Simulation summary

C on Si's site near the interface of Al2O3 on 4H-SiC(0001), 5.9 Å into the 4H-SiC from interface 1, the Si face, (0001), of 4H-SiC against Al2O3, at a site bonded to 4 C by TASK (remark: one site in one model; shallow levels aren't counted) -> stable charge state across the 4H-SiC band gap 0.00 e
a Si dangling bond (backed by two C and one N) with added OH near the interface of nitrided SiO2 on 4H-SiC(11-20), 0.7 Å into the 4H-SiC from interface 1 by r2SCAN (remark: one site in one model; shallow levels aren't counted; a lower structure may be missing; its depth differs with its charge) -> stable charge state across the 4H-SiC band gap 0.00 e